- gaseous SnMe3(OtBu): PBE0-D3(BJ) minimum Sn-C distance from the central atom to a ligand 2.132 Å, max. Sn-C bond length (central atom to ligand) 2.143 Å, Sn-O bond distance, center to ligand 1.983 Å, IAO charge on the central Sn 1.36 e, Bader charge of the central Sn atom 1.81 e
- gaseous SnMe2(iPr)⁺, singlet, cation of: isopropyldimethyltin: ωB97X-D3(BJ) shortest central atom–ligand distance d(Sn–C) 2.102 Å, longest Sn–C distance from the central atom to a ligand 2.128 Å, minimum bond angle θ(C–Sn–C) 117 deg, largest ∠C–Sn–C 122 deg
- gaseous SnMe2(iPr), name: isopropyldimethyltin: ωB97X-D3(BJ) shortest central atom–ligand distance d(Sn–C) 2.156 Å, longest Sn–C distance from the central atom to a ligand 2.177 Å, minimum bond angle θ(C–Sn–C) 106 deg, largest ∠C–Sn–C 108 deg
- gaseous SnMe3(CF3): PBE0-D3(BJ) minimum Sn-C distance from the central atom to a ligand 2.138 Å, max. Sn-C bond length (central atom to ligand) 2.217 Å, IAO charge on the central Sn 1.14 e, Bader charge of the central Sn atom 1.61 e
- gaseous SnMe2(OMe), name: methoxodimethyltin: ωB97X-D3(BJ) shortest central atom–ligand distance d(Sn–C) 2.144 Å, longest Sn–C distance from the central atom to a ligand 2.156 Å, internuclear separation R(Sn–O) 1.984 Å, angle between two Sn–C bonds 111 deg, minimum bond angle θ(C–Sn–O) 101 deg, largest C–Sn–O bond angle 105 deg